With DFT (PBEsol), we obtain for Cd3Pt4Hg (I4/mmm) a B0 of 171 GPa.
Calculations on AlMg4 (Immm) with SevenNet-l3i5 (machine-learned potential) yield a B0 of 41 GPa.
With PET-OMat-S (machine-learned potential), we obtain for Al5CoNbTi (P4/mmm) a B0 of 112 GPa.
With DFT (PBEsol), we obtain for Y4Ba3O9 (R-3) a B0 of 113 GPa.
Calculations on MnCo2AuN (P4/mmm) with PET-OMat-S (machine-learned potential) yield a B0 of 170 GPa.
With DFT (PBEsol), we obtain for Pt2Ni2GeSi (P4mm) a B0 of 221 GPa.
Calculations on AlKSe2O8 (C2/m) with DFT (PBEsol) yield a B0 of 36 GPa.
Calculations on Hf3InN4 (Pm-3m) with MACE-MPA-0 (machine-learned potential) yield a B0 of 264 GPa.
Calculations on ScSb2S4Br (C2/m) with DFT (PBEsol) (remark: doubtful: it relaxed to a cell whose proportions differ from the given one's by over 8%) yield a B0 of 27 GPa.
With DFT (PBEsol), we obtain for CdSiTeO6 (P312) a B0 of 141 GPa.
With DFT-LDA, we obtain for Ca2SnGeSe4 (P2/m) a B0 of 60 GPa.
With MACE-MPA-0 (machine-learned potential), we obtain for ordered AgIn0.5Ga0.5Te0.5Se1.5 (P1) a B0 of 41 GPa.
Calculations on KPN2 (Fd-3m) with DFT (PBEsol) yield a B0 of 176 GPa.
With GFN1-xTB (tight binding), we obtain for B3N2P (I-4m2) a B0 of 277 GPa.
With EAM (force field), we obtain for Pd2Ni (I4/mmm) a B0 of 169 GPa.
Calculations on Co3FeCe2P4 (C222) with DFT (PBEsol) yield a B0 of 131 GPa.
With DFT (PBEsol), we obtain for AlAg2Co3 (C2/m) a B0 of 156 GPa.
With PET-OMat-S (machine-learned potential), we obtain for Al2V (Cmmm) a B0 of 121 GPa.
Calculations on CaCu2SiSe4 (I-42m) with DFT (PBEsol) yield a B0 of 56 GPa.
Calculations on SrMgAu5 (I-4m2) with DFT (PBEsol) yield a B0 of 101 GPa.
Calculations on CuCsSe (Cmcm) with HSE06 hybrid DFT yield a B0 of 14 GPa.
Calculations on SnCuPdZn (I-4m2) with DFT (PBEsol) yield a B0 of 129 GPa.
With PET-OMat-S (machine-learned potential), we obtain for Pt3BaSi2 (P6/mmm) a B0 of 119 GPa.
Calculations on MoWTaAg (Cmm2) with PET-OMat-S (machine-learned potential) yield a B0 of 189 GPa.
Calculations on Ba2N2F (C2/c) with PET-MAD-S 1.6 (machine-learned potential) yield a B0 of 28 GPa.
With DFT (PBEsol), we obtain for ordered Hg0.25Cd0.75S0.5Se0.5 (Pmm2) a B0 of 56 GPa.
With DFT (PBEsol), we obtain for SnTi2Mg (P4/mmm) a B0 of 98 GPa.
Calculations on AlLuSc2O6 (R-3) with DFT (PBEsol) yield a B0 of 160 GPa.
With HSE06 hybrid DFT, we obtain for GaRh2Hf (I4/mmm) a B0 of 207 GPa.
With PET-OMAD-S (machine-learned potential), we obtain for AgSrBa2 (P4mm) a B0 of 13 GPa.
Calculations on ordered CsNa1.5Li0.5As (Pm) with PET-OMat-S (machine-learned potential) yield a B0 of 13 GPa.
Calculations on Al3PAs2 (P3m1) with DFT-LDA yield a B0 of 80 GPa.